When KAlTe2 (space group I-42d) is calculated with DSH, the computed minimum direct band gap is 3.565 eV.

We ran DFT-HSE06 on MgScTi2N (space group P4/mmm) and found that its E$_{form}$ is -0.75 eV/atom.

When SrAg$_{2}$Te$_{2}$ (space group P$\bar{3}$m1) is calculated with AFQMC, the E$_{coh}$ per atom is 3.233 eV/atom.

We ran PET-OMat-S (machine-learned potential) on InAl$_{4}$P$_{4}$Sb (space group R3m) and found that its VRH shear modulus G is 35.68 GPa, its E$_{Hill}$ is 91.00 GPa, its c$_{11}$ is 116.8 GPa, its c$_{12}$ is 42.15 GPa, its c$_{13}$ is 38.09 GPa and its c$_{33}$ is 137.5 GPa.

We ran DFT-PBEsol on MgPb2S3 (space group P3m1) (remark: without LO-TO splitting) and found that its ω$_{max}$(Γ) is 356 cm^-1.

When Hf$_{2}$TaC$_{2}$N (space group I4mm) is calculated with DFT-PBEsol, the electronic density of states near the Fermi level (within about 0.2 eV) is 0.263 states/eV per atom, the VRH shear modulus G is 203.7 GPa, the E$_{Hill}$ is 494.8 GPa, the c$_{11}$ is 556.7 GPa, the c$_{12}$ is 216.6 GPa and the c$_{13}$ is 110.8 GPa.

When LaScS2 (space group R3m) (on the lattice of LaYS2) is calculated with DFT-HSE06, the electronic density of states near the Fermi level (within about 0.2 eV) is 0.211 states/eV per atom.

When B$_{3}$As$_{2}$Sb (space group I$\bar{4}$m2) (pressurized to 5 GPa) is calculated with DFT-r2SCAN, the computed electronic band gap is 0.94 eV.

When ZnSiO$_{3}$ (space group R32) is calculated with DFT-PBEsol, the E$_{form}$ is -2.15 eV/atom. When ZnSiO3 (orthorhombic, Pbca) is measured, the formation enthalpy is -1232 kJ/mol.

When HgZn$_{4}$Se$_{4}$Te (space group Imm2) is calculated with Stillinger-Weber (force field) (remark: without LO-TO splitting), the ω$_{max}$(Γ) is 325 cm^-1.

When NaSr$_{2}$Nb$_{3}$O$_{10}$ (space group P4/mmm) is calculated with DFT-PBEsol, the volume is 14.3 Å^3/atom.

We ran RS-DDH on Ba2HfO4 (space group I4/mmm) (on the lattice of Ba2GeO4) and found that its computed electronic band gap is 5.39 eV.

When rock-salt BaO (space group Fm$\bar{3}$m) (shear strain of +1.5% between the [001] and [110] directions) is calculated with DFT-HSE06, the mean NN distance is 2.765 Å, the shortest Ba–neighbor distance in the first coordination shell is 2.765 Å and the longest Ba–neighbour distance in the first coordination sphere is 2.765 Å.

We ran DFT (LDA) on 2H-ScCuO2 (space group P63/mmc) (-1% uniaxial strain along [1-100]) and found that its computed electronic band gap is 2.27 eV. As measured, unstrained ScCuO2 (phase not stated) has a band gap of 3.5 eV.

When In3GaAl2N6 (space group P3m1) (+2.4% biaxial strain in the (0001) plane, other dimensions held) is calculated with DFT-HSE06, the computed electronic band gap is 1.57 eV.

We ran DFT-r2SCAN on Cd$_{2}$SnSiP$_{4}$ (space group I$\bar{4}$) (ε$_{biax}$ = -2.4% in the (110) plane) and found that its static dielectric constant κ is 12.6.

When ordered Mg$_{0.4}$Zn$_{0.6}$S (space group Imm2) is calculated with DFT-r2SCAN, the lowest zone-centre optic mode frequency (negative when imaginary) is 67.51 cm^-1, the average lattice thermal conductivity at room temperature is 14.01 W/m-K and the κ$_{l}$,avg (300 K, no isotope scattering) is 14.53 W/m-K.

When TlScF6 (space group R-3) (at 15 GPa) is calculated with DFT-r2SCAN (remark: without LO-TO splitting), the ω$_{max}$(Γ) is 616 cm^-1.

We ran HSEsol on V4WRu (space group Cmmm) and found that its electronic density of states near the Fermi level (within about 0.2 eV) is 0.371 states/eV per atom.

When γ′-TiNi$_{3}$ is calculated with MEAM (force field), the incompressibility is 167 GPa.

We ran MGGAC on Cd3STe2 (space group P3m1) and found that its computed electronic band gap is 1.21 eV.

We ran DFT-HSE06 on GeCdZn$_{5}$Se$_{7}$ (space group R3m) and found that its computed minimum direct band gap is 1.489 eV and its hole effective mass m$_{h}$* harmonically averaged over directions is 0.463 m_e.

We ran r²SCAN+D3(BJ) on BaSr$_{3}$Ca$_{2}$O$_{6}$ (space group C2/m) and found that its volume is 16.6 Å^3/atom.

We ran DFT-HSE06 on MgCuO2 (space group Cmme) (-3% uniaxial strain along [010]) and found that its volume is 9.4 Å^3/atom.

When Ru$_{2}$ZnAl$_{3}$ (space group Cmmm) is calculated with PET-OMAD-S (machine-learned potential) (remark: doubtful: the cell is unstable against strain in DFT), the VRH shear modulus G is 48.48 GPa, the E$_{Hill}$ is 132.7 GPa, the Poisson's ratio (Hill) is 0.368, the polycrystalline longitudinal sound velocity is 5.678 km/s, the polycrystalline shear wave velocity is 2.595 km/s and the Θ$_{D}$ (elastic) is 366.6 K.

When CsAuS (space group Cmcm) is calculated with evGW0@PBEsol, the computed minimum direct band gap is 3.328 eV.

When InGa2P2As (space group I-4m2) (+3.6% biaxial strain in the (001) plane) is calculated with BEEF-vdW, the volume is 24.8 Å^3/atom.

When Al7P5Sb2 (space group R3m) is calculated with DFT-r2SCAN, the hole effective mass m$_{h}$* harmonically averaged over directions is 0.285 m_e.

When MnGaAl2 (space group I4/mmm) is calculated with DFT (LDA), the E$_{form}$ is -0.16 eV/atom.

When Bi$_{4}$As$_{2}$Se$_{3}$ (space group P$\bar{3}$m1) is calculated with optB86b-vdW, the hole effective mass m$_{h}$* harmonically averaged over directions is 0.241 m_e.

When TiCrNiAl (space group F-43m) is calculated with PBEsol+SOC, the magnetic moment is 0.42 μB per atom.

When TiPS (space group P4/nmm) is calculated with DFT-r2SCAN, the phonon-induced electrical resistivity parallel to the basal plane at room temperature is 36.69 μΩ cm, the c-axis electron-phonon resistivity at room temperature is 208.3 μΩ cm, the electron-phonon mass enhancement parameter λ is 0.803 and the electron mean free path (EMFP) at room temperature is 2.876 nm.